Task: estimate the r2SCAN+rVV10 result for one Y atom on free-standing monolayer 1T-TiS2 with one S vacancy in the upper face (where it lands from below) (remark: the spin state depends on the k-mesh).
Answer: Hirshfeld moment of Y 0.03 μB and net spin moment 4.99 μB